Computed values

Compound & Space group & System & Theory & Remark & Result \\
\hline
barium strontium scandium oxide Ba$_8$Sr$_{23}$ScO$_{32}$ & P4/mmm, tetragonal & - & PBE0 & - & magnetic moment 0.00 μB/atom \\
As$_2$Te$_2$S & R$\bar{3}$m, rhombohedral & chlorine in an interstitial position (Cl$_\text{i}$) & r²SCAN+rVV10, against HSE06's band edges & relaxed again to a volume 8% larger than its try's & defect's donor level, below the conduction-band bottom 0.39 eV; defect's acceptor level, above the valence-band top 0.62 eV; defect's deepest level, from the nearer band edge 0.39 eV \\
AcAl$_{12}$ intermetallic & I4/mmm, tetragonal & (310) surface plane & r²SCAN & - & surface energy 0.97 J/m2 \\
Hg$_3$Se$_2$S & Imm2, orthorhombic & - & GGA-PBEsol & - & formation energy -0.20 eV/atom \\
lanthanum cobalt antimonide LaCoSb$_2$ & P4/nmm, tetragonal & compare: mixture & GGA-PBEsol & - & volume in PBEsol 23.46 Å³ per atom; formation energy in PBEsol -0.690 eV per atom; largest moment on an atom in PBEsol 0.86 μB \\
chromium uranium oxide Cr$_2$UO$_6$ & P$\bar{3}$1m, trigonal & - & r²SCAN+U & - & shear modulus 89 GPa; Young's modulus 235 GPa \\
VIn3Al8Sb12 & P1 & - & r²SCAN+rVV10 & - & density 4.70 g/cm³; energy above competing phases 59 meV/atom; cohesive energy 3.36 eV/atom \\
GdPd2Al3 & P6/mmm & - & r²SCAN & - & bulk modulus 121 GPa \\